At the r²SCAN+rVV10 level, a neutral O atom on P's site in bare InP(110) (slab model with a 1.47 nm² lateral cell) shows a net Bader charge on the O atom in the outermost atomic layer of -1.26 e, a Bader charge of the O atom in the second atomic layer of -1.27 e, a q_Bader(O), third atomic layer of -1.27 e, a net Bader charge on the O atom, fourth atomic layer of -1.27 e and a QTAIM charge of the O atom in the sixth atomic layer of -1.27 e.